1. ordered Be$_{2}$Si$_{0.5}$Ge$_{0.5}$ (space group No. 166): PET-OMAD-S (machine-learned potential) volume per atom 12.4 Å3/atom
2. orthorhombic Sb$_{2}$Se$_{3}$: sX-LDA calculated minimum direct energy gap 1.190 eV [experimental value: smallest direct gap 1.22 eV]
3. Ta$_{2}$W$_{4}$Nb (space group No. 166): HSE06 DOS within ~0.2 eV of E$_{F}$ 0.556 states/eV per atom, G$_{H}$ 76.99 GPa, E$_{Hill}$ 210.8 GPa, c$_{11}$ 363.8 GPa, c$_{12}$ 227.8 GPa, c$_{13}$ 218.2 GPa
4. Ca$_{2}$AuZn$_{3}$ (space group No. 166): MACE-MPA-0 (machine-learned potential) volume per atom 20.4 Å3/atom
5. PdPtZn$_{10}$ (space group No. 12): r2SCAN+SOC volume per atom 13.9 Å3/atom
6. InAl3P2Sb2 (space group Cm): PBEsol bulk elastic modulus 63 GPa
7. Na$_{2}$Cu$_{2}$SSe (space group No. 38): TASK calculated E$_{gap}$ 1.76 eV
8. In$_{4}$S$_{4}$TeSe (space group No. 44), [010]–[001] shear strain: +4.5%: r2SCAN (remark: without LO-TO splitting) top zone-centre optical mode 346 cm^-1
9. Au$_{2}$Pd$_{2}$SnSb (space group No. 107): SOGGA11 DOS within ~0.2 eV of E$_{F}$ 0.465 states/eV per atom
10. NaBaHgBi (space group F-43m): PBEsol volume per atom 32.0 Å3/atom
11. Ba$_{2}$IrNiO$_{6}$ (space group No. 225), biaxial ε$_{∥}$ = +2%, (001) plane: PBEsol min. optical phonon freq. at Γ (imag. as negative) 102.3 cm^-1
12. NiPt$_{2}$ (space group No. 139): HSE06 enthalpy of formation -0.31 eV/atom